First-principles data

1. amorphous SiO2 with 4.1 OH per nm², tetrakis(ethylmethylamido)hafnium adsorbed on a full inhibitor layer of bis(dimethylamino)dimethylsilane (bound by SiMe2(NMe2)2 + H* → SiC4H12N* + C2H7N; 2.1 per nm²), less one molecule per cell,, 1.45 nm² cell: transition-state theory on ωB97M-V//r2SCAN+rVV10 (remark: not checked against measurements; one patch of a glass that a learned potential made; the reference layer relaxed to a lower form; the slab has a lower form; with estimated vibrations) Arrhenius activation energy of molecular desorption at 250 °C 0.89 eV, log10 k_des (k_des in s⁻¹) for desorption of the intact molecule at 150 °C 9.8, log10 k_des (k_des in s⁻¹) for desorption of the intact molecule at 250 °C 11.9
2. MgF2(110), reaction Mg* + 2 F* + 2 HCl(g) → Mg vacancy + MgCl2(g) + 2 HF(g) at a top Mg atom (originally bonded to 5 F), 1.58 nm² cell: rev-vdW-DF2//r2SCAN+rVV10 (remark: r2SCAN+rVV10 missed its lab check on which materials etch) ΔE_rxn per atom removed (overall reaction) 5.15 eV
3. aqueous cleavage of the Si-O bond of SiF3-OSO2OH (a cluster model of SiO2 in sulfuric acid) by water, associative pathway in pure water, 3 extra explicit H2O: ωB97M-V/SMD//B3LYP-D4 (remark: this method missed its lab check) electronic complexation energy (reactant complex minus separated reactants) -106.3 kJ mol⁻¹, TS1 electronic energy relative to the free reactants (Si-O bond forms) -94.4 kJ mol⁻¹, electronic energy of adduct IM1 with respect to the separated reactants -122.1 kJ mol⁻¹, electronic energy change from the isolated reactants to transition state 2 (hydrogen transfer) -101.7 kJ mol⁻¹, INT2 (adduct) electronic energy relative to infinitely separated reactants -134.3 kJ mol⁻¹, electronic energy of TS3 (Si-O bond cleavage) relative to the separated reactants -117.0 kJ mol⁻¹
4. low-density a-InGaZnO₄ model with ρ = 5.24 g·cm⁻³, O atom (neighbours Zn at 1.81 Å (which has 3 O), Ga at 1.84 Å (4 O), In at 2.07 Å (4 O); 2.31 Å from the defect) at an O vacancy (charge +2; the missing O was bonded to 2 In and 2 Zn; nearest metals In at 2.4 Å, Zn at 2.4 Å, Zn at 2.5 Å, In at 2.7 Å and Ga at 3.4 Å): HSE06 ΔSCF on r2SCAN geometries (remark: not checked against measurements; a learned potential made the glass; without the cell's charged background, about 0.2 eV higher per unit of positive charge) O 1s core-level shift (CLS) from the mean O binding energy in the pristine film 0.95 eV
5. an N dangling bond (backed by three Ga) near the interface of SiO2 on the polar faces of Al0.25Ga0.75N, 0.9 Å into the Al0.25Ga0.75N from interface 2, the N face, (000-1), of Al0.25Ga0.75N against SiO2, total charge +1, reaction: N-H + H on an anion → bare N + H2: HSE06 + transition-state theory with a kT/h prefactor (remark: one path at one site in one model; a lower spin state wasn't relaxed; not checked against measurements) log10 of the ZPE-corrected forward rate constant in s⁻¹ at 125 °C -61.6, log10 of the ZPE-corrected forward rate constant in s⁻¹ at 400 °C -30.9
6. an isolated pair of neutral Cr and Se atoms, lowest electronic state found, spin-unrestricted: scalar-relativistic Hartree-Fock (remark: unlike r2SCAN's) number of spin-up minus spin-down electrons with the atoms 1.3 Å apart 6, number of spin-up minus spin-down electrons with the atoms 1.4 Å apart 6
7. (2×1)-reconstructed Si₀.₅Ge₀.₅(100) with each dimer atom capped by a single H, Ru atom (in O3Ru; bonded to 3 O, and to Ge of the surface) of reacted RuO4 (split into O3Ru (on Ge and Si) and O (on Si)), surface coverage 0.82 nm⁻²: r2SCAN on r2SCAN+rVV10 geometries (remark: one random arrangement of the alloy; other products may be lower) ground-state QTAIM charge of Ru 1.42 e
8. the gas-phase abstraction Cu(acac)2 + H → Cu(CH3C(O)CHC(CH2)O)(acac) + H2, acac: acetylacetonate: r2SCAN-D4//ωB97X-D3(BJ) (remark: the same calculation in ωB97M-V missed its lab check on activation energies) Δ‡H at 298 K (triplet PES, referenced to separated reactants) -2.9 kJ mol⁻¹
9. amorphous InZnO_x (In/Zn = 1/5), Zn atom (bonded to 4 O and 1 H; to 5 O without the defect; 1.92 Å from the defect) at interstitial H (charge -1; as H on metal; nearest metals Zn at 1.7 Å, Zn at 1.9 Å, In at 2.5 Å, Zn at 2.6 Å and Zn at 2.7 Å): r²SCAN (remark: not checked against measurements; a learned potential made the glass; usually not the lowest form at this charge; without the cell's charged background, about 0.2 eV higher per unit of positive charge; with the core hole its sign may differ) initial-state Zn 1s core-level binding energy shift relative to the Zn average in the defect-free film 0.29 eV, Zn 1s BE shift (initial state only, same atom, defective minus pristine) 0.15 eV
10. CH₂NH₂* → CH₂* + NH₂* on Ni/Si-terminated NiSi(111): harmonic transition-state theory on rev-vdW-DF2 (remark: this method missed its lab check on barriers) log10 of the forward rate coefficient in s⁻¹ at 200 °C 2.5, log10 of the forward rate coefficient in s⁻¹ at 300 °C 4.5, log10 of the forward rate coefficient in s⁻¹ at 400 °C 5.9, log10 of the reverse rate constant in s⁻¹ at 300 °C, per site at unit coverages -3.6
11. Mo [Im-3m], under a constant hydrostatic pressure of 8 GPa, in shear on (112) along [-1-11], other stresses relaxed, stress and strain counted from the hydrostatic state: r²SCAN interatomic distance of the Mo-Mo neighbours stretched most by the load at 0% strain in shear 3.122 Å, interatomic distance of the Mo-Mo neighbours stretched most by the load at 1.4% strain in shear 3.140 Å, interatomic distance of the Mo-Mo neighbours stretched most by the load at 3.5% strain in shear 3.168 Å, interatomic distance of the Mo-Mo neighbours stretched most by the load at 7% strain in shear 3.218 Å, interatomic distance of the Mo-Mo neighbours stretched most by the load at 10.5% strain in shear 3.271 Å, interatomic distance of the Mo-Mo neighbours stretched most by the load at 14% strain in shear 3.327 Å
12. bare Cu(111) slab, reaction HfCp(NMe2)3 → Hf(C5H5)(NMe2)2* + NMe2* (HfCp(NMe2)3 = (cyclopentadienyl)tris(dimethylamido)hafnium) at a full inhibitor layer of methanethiol (bound by MeSH → CH3S* + ½ H2; 6.1 per nm²), less one molecule per cell,, in-plane cell area 1.48 nm²: optB88-vdW//r2SCAN+rVV10 (remark: not checked against measurements; an unconfirmed saddle; the inhibitors move aside, over an unknown barrier) ETS relative to the separated reactants 0.35 eV, barrier height measured from the adsorbed state 1.42 eV, transition-state destabilization by the inhibitor (positive if raised), inhibited minus uninhibited surface at their respective best sites 0.75 eV